Simulation summary

GaS2 (P-1)
functional: HSE06 with spin-orbit coupling where it matters, averaged at 300 K, over all directions
average hole effective mass (HSE06): 2.89 m_0

AlSiP (R3m)
functional: HSE06 with spin-orbit coupling where it matters, averaged at 300 K, over all directions
average hole effective mass (HSE06): 0.62 m_0

InGa2N3 (Cmc21)
functional: HSE06 with spin-orbit coupling where it matters, averaged at 300 K, over all directions
average hole effective mass (HSE06): 1.40 m_0

Al2ZnTe4 (I-4)
functional: HSE06 with spin-orbit coupling where it matters, averaged at 300 K, over all directions
average hole effective mass (HSE06): 0.66 m_0

ZnBeSi2P4 (I-4)
functional: HSE06 with spin-orbit coupling where it matters, averaged at 300 K, over all directions
average hole effective mass (HSE06): 0.53 m_0

InHg2CuSe4 (I-42m), carriers: holes
functional: HSE06 with spin-orbit coupling where it matters, averaged at 300 K, over all directions
average hole effective mass (HSE06): 0.70 m_0

ordered GaSe0.5S0.5 (P-3m1)
functional: HSE06 with spin-orbit coupling where it matters, averaged at 300 K, over all directions
average hole effective mass (HSE06): 0.47 m_0

Rb2P3 (Fmmm)
functional: HSE06 with spin-orbit coupling where it matters, averaged at 300 K, over all directions
average hole effective mass (HSE06): 0.80 m_0

NbInBa2O6 (Fm-3m), carriers: holes
functional: HSE06 with spin-orbit coupling where it matters, averaged at 300 K, over all directions
average hole effective mass (HSE06): 2.08 m_0

cubic BAs
functional: HSE06 with spin-orbit coupling where it matters, averaged at 300 K, over all directions
average hole effective mass (HSE06): 0.33 m_0

In3AsP2 (Cc)
functional: HSE06 with spin-orbit coupling where it matters, averaged at 300 K
average hole effective mass (HSE06): 0.49 m_0

InAsSe (Pnma)
functional: HSE06 with spin-orbit coupling where it matters, averaged at 300 K, over all directions
average hole effective mass (HSE06): 0.59 m_0

InGeSe (R-3m)
functional: HSE06 with spin-orbit coupling where it matters, averaged at 300 K, over all directions
average hole effective mass (HSE06): 0.22 m_0

Sc2MgO4 (Cmce)
functional: HSE06 with spin-orbit coupling where it matters, averaged at 300 K, over all directions
average hole effective mass (HSE06): 1.89 m_0

Zn2BeO3 (Imm2)
functional: HSE06 with spin-orbit coupling where it matters, averaged at 300 K, over all directions
average hole effective mass (HSE06): 1.20 m_0

CoAsS (P213)
functional: HSE06 with spin-orbit coupling where it matters, averaged at 300 K, over all directions
average hole effective mass (HSE06): 0.385 m_0